TiSnTe4 (I-4, no. 82)
functional: LDA
remark: doubtful: it includes the strain energy of another functional's geometry
E_form: -0.13 eV atom⁻¹

In2Ga3As4Sb (R3m, no. 160)
functional: BEEF-vdW
E_form: -0.23 eV atom⁻¹

stannite copper zinc germanium selenide (I-42m, no. 121)
functional: PBEsol
E_form: -0.34 eV atom⁻¹

SrCu2Te2 (P-3m1, no. 164)
functional: PBEsol
E_form: -0.63 eV atom⁻¹

Cu2VTe2S2 (Cmm2, no. 35)
functional: r²SCAN+D3(BJ)
E_form: -0.42 eV atom⁻¹

Pt4Pd (R-3m)
functional: PBEsol
E_form: -0.02 eV atom⁻¹

In2GaAlAs4 (Pmm2, no. 25)
functional: r²SCAN+D3(BJ)
remark: doubtful: it includes the strain energy of another functional's geometry
E_form: -0.42 eV atom⁻¹

Al4PAsSb2 (Pmm2, no. 25)
functional: PBEsol+D4+SOC
E_form: -0.22 eV atom⁻¹